First-principles data

- CBrN in Pmmn, at 6 GPa: HSE06+D3 theoretical band gap 5.42 eV
- potassium lutetium niobium oxide KLu2NbO6 in #12: rev-vdW-DF2 (remark: doubtful: it includes the strain energy of another functional's geometry) formation energy -3.15 eV/atom